Calculated properties

crystal, system, method, remark, result
a-In-Ga-O (cation ratio In:Ga = 2:1), "In atom (bonded to 5 O at 2.04 to 2.18 Å), defect-free, melt-quenched sample 3", HSE06 on r2SCAN geometries, "such values missed their lab check, which had only other elements; a learned potential made the glass", ¹¹⁵In NQCC (C_Q) 260 MHz
amorphous In-Ga-Zn oxide (In:Ga:Zn = 5:1:6), "In atom (bonded to 6 O; to 5 O without the defect; 3.56 Å from the defect) at an O vacancy with one H 2.5 Å away (charge -1; as H on metal; the missing O was bonded to 3 In; the metals nearest to the vacant site are In at 1.9 Å, In at 2.2 Å, In at 2.4 Å, In at 2.5 Å and Ga at 3.6 Å)", r2SCAN, "such values missed their lab check, which had only other elements; a learned potential made the glass; it may ionize in a larger cell; metals trap two of the electrons, and in HSE06 such forms are almost never as stable as charge +1; includes a lasting rearrangement of the glass", ¹¹⁵In NQCC (C_Q) -124 MHz; asymmetry parameter η of the electric field gradient tensor 0.89
amorphous In-Ga-Zn-O (In:Ga:Zn = 3:1:1), "In atom (bonded to 5 O at 2.03 to 2.35 Å), defect-free, melt-quenched sample 8", HSE06 on r2SCAN geometries, "such values missed their lab check, which had only other elements; a learned potential made the glass", ¹¹⁵In NQCC (C_Q) 309 MHz
amorphous In-Ga-Zn oxide (In:Ga:Zn = 1:2:1), "In atom (bonded to 5 O; 2.00 Å from the defect) at an O vacancy (charge +2; the missing O was bonded to 1 In and 2 Zn; nearest metals Zn at 2.0 Å, In at 2.0 Å, Zn at 2.1 Å, Ga at 3.5 Å and In at 3.7 Å)", HSE06 on r2SCAN geometries, "such values missed their lab check, which had only other elements; a learned potential made the glass; includes a lasting rearrangement of the glass; the sign means little, as η is near 1", ¹¹⁵In NQCC (C_Q) -330 MHz